Calculations on CsCr2F6 (space group C2) with r2SCAN+U yield a net magnetic moment of 0.0 μB/atom.